- wurtzite CdTe (P63mc), Sb substitutional on Te: the study of a defect (r²SCAN+rVV10, against HSE06's band edges, with one trapped carrier's self-interaction removed) ΔHf of the defect at EF = E_VBM + Eg/2 in its most favorable growth limit 0.61 eV
- V2Ba2O7 (P-1), Sn substitutional on vanadium: the study of a defect (r²SCAN, against HSE06's band edges) ΔHf of the defect at EF = E_VBM + Eg/2 in its most favorable growth limit 2.56 eV